Computed values

| crystal | space group | system | functional | remark | result |
|---|---|---|---|---|---|
| P at the coincidence interface of Cu(111) with Ta-terminated rock-salt TaN(111) | - | one solute atom per 0.72 nm², matched at 13:9 surface cells, rotated by 13.9°, TaN strained by -2.3% and -2.3% | RPBE | the same calculation in r2SCAN missed its lab check; an idealized interface, with no sites tried inside the TaN; the partner has distorted; the conductor would break within itself first | Rice-Wang change in work of separation per solute atom, solute on the Cu fracture surface (negative if embrittling) 0.31 eV |
| amorphous In-Ga-Zn oxide (In:Ga:Zn = 1:3:6) | - | O atom (neighbours Ga at 1.83 Å (which has 4 O), Ga at 1.89 Å (4 O), In at 2.25 Å (6 O)), defect-free, quenched sample 5, 1 eV broadening, energy scale calibrated to ZnO's measured peak | r2SCAN with half a core hole | such values missed their lab check; a learned potential made the glass | rising-edge energy at 0.25 Mb in the O K-edge absorption spectrum 532.58 eV; centroid energy of the O K-edge absorption spectrum between 528 and 548 eV 538.89 eV; location of the 1st of 3 maxima in the O K-edge absorption cross-section 534.5 eV; position of the 2nd of 3 oxygen K-edge absorption peaks 536.6 eV; O K-edge XAS peak energy E_peak (3rd of 3) 545.1 eV |
| substitutional zinc (Zn_Hf) near the interface in an amorphous HfO2-on-InGa3Zn2O8 stack, both layers amorphous | - | interface 1, depth 1.7 Å into a-HfO2, 6 oxygen neighbors | hybrid DFT (HSE06) | one site in one model; shallow levels aren't counted | stable defect charge at E_F − E_V = 0, with E_V that of a-InGa3Zn2O8 0.00 e; charge state of lowest formation energy at the conduction band minimum of amorphous InGa3Zn2O8 -2 e |
| monoclinic ZrO2 | - | (C_{O} + Mg_{Zr}) complex, charge-state-specific ground-state geometry | DD-r2SCAN | not checked against measurements | V_rel (q = 0) 2.7 Å^3 |
| polar orthorhombic (Pca21) HfO2 with Ca on 6.25% of the cation sites and compensating vacancies on 3.12% of the O sites | - | (111) film at +2% biaxial strain, one quasi-random Hf30Ca2O62 cell, uniform polarization reversal through the tetragonal structure | HSE06 on r2SCAN+rVV10 geometries | not checked against measurements; the tetragonal structure is distorted | ferroelectric switching barrier 38.0 meV per formula unit |
| bare hexagonal La2O3(0001) | - | B atom (in B2H6; bonded to 3 H, and to O of the surface) of reacted B2H6 (rearranged), coverage 0.83 per nm² | r2SCAN+rVV10 | other products may be lower | d_min(B–H) 1.23 Å; longest B–H bond length 1.34 Å; d(B–O_surf) 1.43 Å; z − z(top heavy atom of the adsorbate-free surface) 1.5 Å |
| amorphous indium gallium zinc oxide with an atomic ratio of In:Ga:Zn = 1:2:1 | - | O atom (bonded to 2 Ga and 1 Zn; 3.90 Å from the defect) at an O vacancy (charge +2; the missing O was bonded to 2 In, 1 Ga and 1 Zn; nearest metals Ga at 2.1 Å, In at 2.3 Å, Zn at 2.6 Å, In at 3.1 Å and Zn at 3.3 Å) | HSE06 on r2SCAN geometries | such values missed their lab check; a learned potential made the glass | ¹⁷O C_Q 5.97 MHz |
| acid hydrolysis of the Si-O bond in Si(OH)3-OH by aqueous H3O⁺ | - | 4 additional explicit waters, etchant concentration 1 mol/L, associative mechanism, alternative to the lowest-energy path located | DLPNO-CCSD(T)/CBS//B3LYP-D4 plus ωB97M-V/SMD solvation | this method missed its lab check; probably too high, as the hydronium must stay beside the bond | overall free-energy barrier ΔG‡ (25 °C, largest climb from the reactants or any earlier minimum) 80.0 kJ mol⁻¹ |
| In2O3 (amorphous) | - | O atom (bonded to 3 In; 3.21 Å from the defect) at an O vacancy with one H 3.3 Å away (charge -1; as H on metal; the missing O was bonded to 3 In; the metals nearest to the vacant site are In at 1.4 Å, In at 1.9 Å, In at 2.3 Å, In at 3.1 Å and In at 3.8 Å) | LAK on r2SCAN geometries | such values missed their lab check; a learned potential made the glass; metals trap two of the electrons, and in HSE06 such forms are almost never as stable as charge +1 | ¹⁷O C_Q 4.23 MHz |
| fluorinated MgO(111), with 13.1 F per nm² | - | reaction MgCl* + F* + SiCl4(g) → MgCl2* + SiFCl3(g) at a top Mg atom (originally bonded to 3 O and 3 F), in-plane supercell area: 1.22 nm2 | ωB97M-V//r2SCAN+rVV10 | not checked against measurements; a state may be metastable | reaction energy of the ligand uptake step 0.28 eV |
| ZnEt2 adsorbed on GaAs(100)-(2×2), ending in As-S pairs | - | coverage 0.78 per nm², reacted: split into ZnC2H5 (on As and S) and C2H5 (on As), 1 Zn-C bond opened | HSE06-D3//r2SCAN+rVV10 | not checked against measurements; other products may be lower | reactive adsorption energy from the gas (negative if exothermic) -2.60 eV |
| amorphous indium gallium zinc oxide with an atomic ratio of In:Ga:Zn = 3:2:1 | - | In atom (neighbours O at 2.14, 2.15, 2.16, 2.20, 2.45 and 2.51 Å; nearest metal In at 3.17 Å; 2.19 Å from the defect) at an O vacancy (charge +2; the missing O was bonded to 2 In, 1 Ga and 1 Zn; nearest metals Ga at 2.0 Å, In at 2.1 Å, Zn at 2.2 Å, In at 2.2 Å and In at 3.4 Å) | LAK ΔSCF on r2SCAN geometries | not checked against measurements; a learned potential made the glass; without the cell's charged background, about 0.2 eV higher per unit of positive charge | In 3d XPS binding energy shift vs. the mean over In atoms in the defect-free film 0.39 eV |
| (11-20)-oriented 4H-SiC with an otherwise H-saturated surface | - | reaction CH3* + H* → CH2* + H2(g) (elimination from an adsorbed fragment; the group's H leaves with the other site's H) at two bonded surface atoms (Si-CH3 and C-H), computational cell spanning 1.07 nm^2 | transition-state theory on HSE06-D3(BJ)//r2SCAN+rVV10 | not checked against measurements | log₁₀ k at 1100 °C (barrier crossing, k in s⁻¹) -1.8; log₁₀ k at 1350 °C (barrier crossing, k in s⁻¹) 0.8; log₁₀ k at 1600 °C (barrier crossing, k in s⁻¹) 2.7 |
| gas-phase reaction HfF4 + HBr → HfBrF3 + HF | - | - | transition-state theory with Eckart tunneling on ωB97M-V//ωB97X-D3(BJ) | this method missed its lab check on rates | log₁₀[k_∞(100 °C)/(cm³ molec⁻¹ s⁻¹)] -15.1; log₁₀[k_∞(200 °C)/(cm³ molec⁻¹ s⁻¹)] -14.6; log₁₀[k_∞(300 °C)/(cm³ molec⁻¹ s⁻¹)] -14.2; log₁₀[k_∞(400 °C)/(cm³ molec⁻¹ s⁻¹)] -14.0 |
| adsorbed H2O on Ir(100) | - | - | detailed balance with unit sticking on optB88-vdW//rev-vdW-DF2 | the same calculation in rev-vdW-DF2 missed its lab check on binding energies | log10 of the rate constant for desorption in s⁻¹ at 200 °C 9.5; log10 of the rate constant for desorption in s⁻¹ at 300 °C 10.3; log10 of the rate constant for desorption in s⁻¹ at 400 °C 10.9 |
| an extra Mo atom in hydrogenated amorphous silicon carbonitride (SiCN:H) with 21% H | - | charge +1, Fermi level at mid-gap, mean over cells' lowest sites | DD-PBE0 on r2SCAN geometries | not checked against measurements; the glass is a bond-switching model; the guest binds to a flaw of the glass in some cells; the glass settled further in some cells | formation energy with μ_Mo set to the energy of an isolated Mo atom -3.93 eV |
| H-terminated Ge(100)-(2×1) (one H per dimer atom) | - | etch step (*Ge)2(*GeH)Ge• + COF2(g) → (*Ge)2(*GeH)GeF + COF(g) (the dangling bond taking F from COF2), lateral cell size: 1.28 nm² | r2SCAN+rVV10 | - | product Ge-F bond length (new bond) 1.77 Å |
| CuAu-I ordered In0.5Ga0.5As | No. 115 | Pd_{Ga}, spin magnetic moments of 0 and 1 μB in charge states +1 and 0, respectively | hybrid DFT (HSE06) | - | (+1/0) defect level above the top of the valence band 0.05 eV; donor ionization energy (+1/0) 0.58 eV |
| beta-Si3N4 | No. 176 | (O_{N} + V_{N}) complex, 3-fold Si-coordinated N site (mean distance 1.73 Å) and 3-fold Si-coordinated N site (mean distance 1.74 Å), total magnetic moment 0 μB for q = 0 and 1 μB for q = -1, metastable configuration for q = 0 | hybrid DFT (HSE06) | such values missed their lab check | free-to-bound emission linewidth at 0 K (electron capture in charge state 0) 0.56 eV; FWHM at 0 K of the luminescence from hole capture by a centre of charge -1 0.50 eV |
| the reaction CH2CHC* → CHCHC* + H* on Pt(111) | - | - | harmonic transition-state theory on r2SCAN+rVV10//rev-vdW-DF2 | the same calculation in rev-vdW-DF2 missed its lab check on barriers | log10 of the rate constant of the forward reaction in s⁻¹ at 200 °C 3.8; log10 of the rate constant of the forward reaction in s⁻¹ at 300 °C 5.5; log10 of the rate constant of the forward reaction in s⁻¹ at 400 °C 6.7; log10(k_rev/s⁻¹) at 300 °C, per site at unit coverages 6.0 |
| substitutional H at the Mo site 2.4 Å below the Si-terminated Mo3Si(110) surface | - | H sitting off-center within the vacancy, E_f of the vacancy included | BEEF-vdW on rescaled rev-vdW-DF2 geometries | the same calculation in rev-vdW-DF2 missed its lab check on pure metals | substitution energy of H for Mo, H from gaseous ½ H2, Mo returned to solid Mo 2.20 eV; segregation energy ΔE_seg referenced to a like site 4.1 Å beneath the surface (negative values favour this site) -0.12 eV |
| the gas-phase ligand exchange In(C2H5)(CH3)2 + Zn(C2H5)2 → In(C2H5)2(CH3) + Zn(C2H5)(CH3) | - | - | r2SCAN-D4//ωB97X-D3(BJ) | not checked against measurements | H(products) − H(reactants) at 298 K -4.5 kJ mol⁻¹ |
| Ta3B4 | No. 71 | (001)-oriented single crystal, current in the (001) plane at 90° to [100], completely diffuse boundary scattering at the surfaces | r2SCAN + a Boltzmann size-effect model | not checked against measurements; its bulk resistivity comes from a calculation that missed its lab check | 295 K resistivity of a square nanowire, 5 nm × 5 nm cross-section 35.7 μΩ cm; 295 K resistivity of a square nanowire, 10 nm × 10 nm cross-section 22.6 μΩ cm; 295 K resistivity of a square nanowire, 20 nm × 20 nm cross-section 16.0 μΩ cm |
| zincite (ZnO) | - | (Ga_{Zn} + N_{O}) complex, charge-state-specific ground-state geometry | HSEsol | not checked against measurements | V_rel (q = 0) -0.3 Å^3; biaxial strain coefficient of the formation energy, (001) plane, tensile strain positive, charge state q = 0 5 meV/%; strain derivative of the defect formation energy for uniaxial stress along [100] (tensile strain positive), charge state 0, minimum over defect orientations 1 meV/%; maximum ∂E_form/∂ε over orientations, uniaxial tension along [100] with lateral relaxation, charge state 0 2 meV/% |
| splitting of the germanium model compound GeH2(GeH3)-GeH3 at the Ge-Ge bond by the OH⁻ anion in water | - | no additional explicit H2O molecules, 1 mol/L etchant, associative route | ωB97M-V/C-PCM//B3LYP-D4 | this method missed its lab check; the change with temperature is unreliable; with so few waters the barrier may be far off; ωB97M-V's barriers for Ge and SiGe are far above those from measured etch rates | lg(k/s⁻¹) per bond from Eyring theory at 80 °C and c(etchant) = 1 mol/L 5.3 |
| a shorted capacitor of polar (Pca21) Hf0.5Zr0.5O2 (001) between Mo(110) electrodes | - | 8 cation planes thick, ordered alloy, bcc Mo strained to fit the film, abrupt single-domain model, polarization counted from cubic fluorite, polarized from bottom to top, with one added O atom in the top electrode, one per 79 Å², neutral cell, planes counted from the interface that the polarization points away from | r2SCAN+rVV10 | not checked against measurements | PDOS of cation plane 7 at the Fermi level 0.0079 per eV per cation; PDOS of cation plane 8 at the Fermi level 0.16 per eV per cation |
| SiO2(101) (α-cristobalite, 4.9 single silanols/nm²) | - | band of the bend of OH bonded to Si (mixed with the Si-O stretch of OH bonded to Si; motion of the slab's own bonds; the lower in wavenumber of 2 such; one mode per cell) at the reacting site before the step O-SiMe3* + SiCl4 → O-SiCl3* + SiMe3Cl (earlier: SiMe3(NMe2) binds at O-H and loses NMe2 as HNMe2), slab model with a cell area of 1.6 nm² | r2SCAN+rVV10 | not checked against measurements | infrared band strength per cell for out-of-plane polarisation 0.4 km/mol |
| Ti_2 on OH-covered monoclinic HfO2(-111) (terminal OH: 2.3 nm⁻², bridging OH: 2.3 nm⁻²) | - | putative ground state, reactive adsorption included | r2SCAN+rVV10 | this method missed its lab check; it reacts with the surface, and a lower structure may well be missing | formation energy per atom relative to the bulk metal 1.74 eV; E_b = (E_slab + n E_atom − E_cluster/slab)/n 3.14 eV |
| amorphous In-Ga-Zn oxide (In:Ga:Zn = 1:1:2) | - | O atom (neighbours Ga at 1.88 Å (which has 5 O), In at 2.04 Å (5 O), In at 2.18 Å (4 O); 3.87 Å from the defect) at an O vacancy with one H 3.1 Å away (charge -1; as H on metal; the missing O was bonded to 1 In, 1 Ga and 2 Zn; the metals nearest to the vacant site are In at 1.7 Å, In at 2.1 Å, Zn at 2.2 Å, Ga at 2.7 Å and Zn at 3.2 Å) | DFT (r2SCAN) | such values missed their lab check; a learned potential made the glass; metals trap two of the electrons, and in HSE06 such forms are almost never as stable as charge +1; includes a lasting rearrangement of the glass | ¹⁷O C_Q 3.45 MHz; electric-field-gradient (EFG) asymmetry η 0.57 |
| H_i near the SiO2/Si0.75Ge0.25(001) interface, Si0.75Ge0.25 coherently strained to Si | - | site in a-SiO2 at 1.0 Å from interface no. 2, bound to 1 O in the +1 state and to 1 Si in the -1 state | TASK | one site in one model; the same calculation in HSE06 missed its lab check | ε(+1/-1) − E_VBM, Si0.75Ge0.25 0.29 eV |
| Bi3SbTe6 | No. 166 | Cr_{i}, chemically ordered alloy | DD-RSH-CAM | - | d_min(Cr–Te), q = +2 2.85 Å; d_min(Cr–Te), q = +1 2.89 Å |
| the aqueous cleavage of the Si-Si bond of Si(SiH3)F2-SiH3 (a cluster model of silicon) by water | - | 6 further explicit waters, in pure water, an alternative to the lowest path found, associative path | LC-ωPBE-D3(BJ)/SMD//B3LYP-D4 | this method missed its lab check | overall free-energy barrier ΔG‡ (25 °C, largest climb from the reactants or any earlier minimum) 85.8 kJ mol⁻¹ |